When the yttrium zirconium oxide Y2ZrO5 [C2/c, #15] is calculated with PBEsol, the calculated largest E_g near the Fermi energy is 4.255 eV and the calculated electronic gap between occupied and empty levels is 4.255 eV.
When substitutional Nb on the Zr site (16-fold site) in Zr2CoGa intermetallic [P2_1/m, #11] (1 in every 16 substituted) is calculated with SevenNet-l3i5 (machine-learned potential) (remark: doubtful: it relaxed to a cell whose proportions differ from the given one's by over 8%), the ΔE_sub is 0.46 eV.
When V3Mo5 intermetallic [P4/mmm, #123] is calculated with PET-MAD-S 1.6 (machine-learned potential), the bulk elastic modulus is 184 GPa.
We ran PBEsol on the (110) facet of strontium lanthanum selenide SrLa4Se5 [I4/mmm, #139] (film 6.0 angstroms in thickness) and found that its density of states N(E) averaged over approximately E_F ± 0.2 eV is 0.529 states/eV per atom.
When substitutional Br on the Cl site (site 1 of 3) in tungsten(IV) chloride (WCl4) [C2/m, #12] (1 in every 24 substituted) is calculated with MACE-MPA-0 (machine-learned potential) (remark: doubtful: it includes the strain energy of another functional's geometry), the ΔE_sub is 0.46 eV.
We ran BEEF-vdW on MnFe4PtNi4 intermetallic [P4mm, #99] and found that its density of states N(E) averaged over approximately E_F ± 0.2 eV is 0.844 states/eV per atom, its spin polarisation in the vicinity of the Fermi level is -14.82 % and its largest single-site spin moment (m_max) is 2.683 Bohr magnetons.
When substitutional N on the O site (site 3 of 3) in InNa3P2O8 [C2/m, #12] (1 in every 24 substituted) is calculated with LDA (remark: doubtful: it includes the strain energy of another functional's geometry), the ΔE_sub is 4.95 eV.
When substitutional Se on the Te site in cobalt platinum telluride Co2PtTe4 [I4_1/amd, #141] (1 in every 16 substituted) is calculated with PET-OMat-S (machine-learned potential), the ΔE_sub is 0.04 eV.
When the (100) surface of BaGa2Si2 [Cmcm] (8.5 Å film) is calculated with HSE06, the calculated band-gap energy is 0.00 eV.
We ran HSE06 on the (11-20) surface of SrZnO2 [R-3m] (3.8 Å film) and found that its surface formation energy is 0.42 J m-2.
We ran LDA on a (100)-cut slab of strontium titanium nitride SrTiN2 (thickness t ≈ 10 Å) and found that its electron affinity χ is 2.52 eV.
When RuRh3 intermetallic [Pm-3m, #221] is calculated with r2SCAN, the formation energy per atom is 0.04 eV atom⁻¹.
When substitutional Au on the Co site in HfFeCo4 intermetallic [F-43m, #216] (1 in every 16 substituted) is calculated with LDA, the density of states N(E) averaged over approximately E_F ± 0.4 eV is 1.344 states/eV per atom, the spin polarisation in the vicinity of the Fermi level is -58.59 %, the net spin magnetisation per cell is 27.61 Bohr magnetons and the largest single-site spin moment (m_max) is 2.681 Bohr magnetons.
We ran HSE06 on substitutional Er on the Zr site (4-fold site) in Zr3GeO8 [I-42m, #121] (1 in every 12 substituted) and found that its calculated largest E_g near the Fermi energy is 3.086 eV, its calculated electronic gap between occupied and empty levels is 0.873 eV, its net spin magnetisation per cell is 4 Bohr magnetons and its largest single-site spin moment (m_max) is 3.386 Bohr magnetons.
We ran r2SCAN+D3(BJ) on the (110) facet of TaCuZn2 intermetallic [P4mm, #99] (film 7.9 angstroms in thickness) and found that its electron work function is 4.40 eV.
When substitutional Bi on the Mn site in manganese vanadium oxide Mn2V3O8 [C2/m, #12] (1 in every 4 substituted) is calculated with PBEsol, the ΔE_sub is 1.53 eV.